DFT results

Q: What does ωB97X-D3(BJ) give for the ligand redistribution In(C$_{2}$H$_{5}$)Cl$_{2}$(g) + Zn(C$_{2}$H$_{5}$)$_{2}$(g) → In(C$_{2}$H$_{5}$)$_{2}$Cl(g) + Zn(C$_{2}$H$_{5}$)Cl(g)?
A: The d(In–C) of the new bond in the first product is 2.14 Å, the Mayer bond order of the first product's new indium–carbon bond is 1.01, the first product's Hirshfeld charge on indium is 0.60 e, the interatomic distance R(Zn-Cl) of the newly created bond in the second product is 2.11 Å, the Mayer bond order (MBO) of the newly formed Zn–Cl bond in the second product is 1.02 and the Hirshfeld atomic charge of Zn in the second reaction product is 0.50 e.

Task: estimate the r2SCAN+rVV10 with HSE06 band edges result for Pt on Pb's site in rock-salt PbSe (Fm-3m) (with the pure elements as reservoirs) (remark: not checked against measurements).
Answer: defect formation energy E^f for a mid-gap Fermi level 2.35 eV and equilibrium charge state for a mid-gap Fermi level 0.00 e

Task: estimate the PBEsol ΔSCF on r2SCAN+rVV10 geometries result for a surface Ta atom (bonded to 10 Ta, and to N of the adsorbate; 0.3 Å above the adsorbate-free surface's top heavy atom) beside intact adsorbed SiMe3(NMe2) on clean (110) surface of tantalum (coverage = 0.81/nm2) (remark: its lab check passed, but had no case like this).
Answer: Ta 4f7/2 core-level binding energy relative to E$_{F}$ (calibrated against one experimental peak) 22.28 eV and Ta 4f7/2 relative binding energy (substrate line set to zero) 0.71 eV

Q: What does r2SCAN meta-GGA give for an In atom (bonded to 5 O; 2.74 Å from the defect) at interstitial H (charge -1; as a hydroxyl; nearest metals In at 2.6 Å, In at 2.7 Å, In at 2.9 Å, In at 3.2 Å and In at 3.2 Å) in amorphous-phase In$_{2}$O$_{3}$ (remark: such values missed their lab check, which had only other elements; a learned potential made the glass; metals trap two of the electrons, and in HSE06 such forms are almost never as stable as charge +1; includes a lasting rearrangement of the glass)?
A: The quadrupole coupling constant C_Q of ¹¹⁵In is -133 MHz and the EFG asymmetry parameter η is 0.37.

Q: What does TASK on r2SCAN+rVV10 geometries give for P-doped 2H-WSe$_{2}$ (P63/mmc) with 1% of Se sites substituted (3.2×10²⁰ cm⁻³) (bulk layered material, ordered neutral dopants, lattice constants fixed at pristine r2SCAN+rVV10 values, SOC neglected) (remark: not checked against measurements)?
A: The conduction valley energy at k = K + 0.25(H − K) relative to the CBM in the undoped host is 0.186 eV, the variation with doping of E$_{c}$ − E$_{CBM}$ for the valley at 0.25 of the way from K to H is -0.005 eV, the depth of the valence valley at K below the valence band edge in the undoped host is 0.222 eV and the doping-induced change in the depth of the K valence valley below the VBM is 0.029 eV.

Task: estimate the DFT (PBEsol) result for rock-salt MgO with 2 Al for Mg and 2 N for O in 16 formula units (lowest arrangement found, stress-free, space group Fmmm, pseudocubic axes a ≤ b ≤ c, single domain at 0 K and fixed strain) (remark: the same calculation in r2SCAN+rVV10 missed its lab check; r2SCAN+rVV10 misses the rise in permittivity seen in real (Be,Mg)O films).
Answer: directionally averaged static relative permittivity ε$_{r}$ 12.9, total (electronic + ionic) dielectric constant along a 12.8, static κ along the b axis 12.8 and static dielectric constant along c 13.0

Q: What does DFT (PBEsol) give for the band of the rock of CH3 bonded to C (mixed with the C-C stretch of CH3 bonded to C; the 3rd highest in wavenumber of 3 such; one mode per cell) at the reacting site after the step O-H* + SiMe3(NEt2) → O-SiMe2(NEt2)* + CH4 on alpha-cristobalite SiO$_{2}$ (101) surface carrying 4.9 × 10¹⁴ single silanols/cm² (supercell cross-section 1.6 nm²) (remark: such values missed their lab check in r2SCAN+rVV10; the product may have lower forms)?
A: The harmonic wavenumber is 1062 1/cm.

Task: estimate the DD-r2SCAN result for Zn on Cu's site next to interstitial H in Cu2O (Pn-3m) (in its lowest form at each charge) (remark: not checked against measurements).
Answer: acceptor ionization energy (0/-) 1.70 eV, pressure dependence of the (0/-1) level above E$_{V}$, d(E$_{T}$ − E$_{V}$)/dP -59 meV/GPa and pressure coefficient of the energy separation from the (0/-1) level up to the CBM 79 meV/GPa

Task: estimate the HSE06 hybrid DFT result for an O vacancy near the monoclinic-ZrO$_{2}$(001)/amorphous-SiO$_{2}$ interface (distance from interface 2 into m-ZrO$_{2}$: 2.6 Å, site bonded to 4 zirconium atoms) (remark: one site in one model; this method missed its lab check).
Answer: (+1/0) charge transition level above the VBM of amorphous SiO$_{2}$ 4.57 eV and E$_{c}$ − E(+1/0), amorphous SiO$_{2}$ 2.90 eV

Q: What does r2SCAN+rVV10 on r2SCAN geometries give for cleavage through a sheet of Ga on Ru sites in the (0001) plane of Ru (P63/mmc) (3.95 Ga per nm² or 1 per 4 primitive cells of the plane, neutral cell, cut between atomic planes 2.13 Å apart) (remark: not checked against measurements; r2SCAN probably overstates the clean faces' magnetism)?
A: The Griffith work of fracture after relaxation (both fracture surfaces together) is 5.66 J m-2.

Q: What does DD-PBE0 on HSE06 geometries give for the aluminum-hydrogen pair ($\mathrm{Al_{Ge}}$–$\mathrm{H_{i}}$) in α-quartz germanium(IV) oxide (#152) (charge +1, spin 1/2, about C1 symmetry, nucleus: Ge with 4 O at 1.73 to 1.75 Å, 4.02 Å from the atom with the most spin) (remark: HSE06, which gave the structure, may spread the hole too far)?
A: The C$_{Q}$(⁷³Ge) is 11.9 MHz and the Voronoi spin population of the atom is -0.001 electrons.

Task: estimate the HSE06 hybrid DFT result for interstitial O near the a-SiO$_{2}$/a-InGaZnO$_{4}$ interface (1.8 Å into the amorphous InGaZnO4 from interface 1, bonded to 1 In + 1 Si + 1 Zn at charge +2, bonded to 1 In + 1 Si + 1 Zn at charge -2) (remark: one site in one model; the defect moves or rebonds away from this site; not converged with the cell's size; its depth differs with its charge; this method missed its lab check).
Answer: Hubbard U of the defect level, U_eff, with q = +1 as the middle charge state 0.68 eV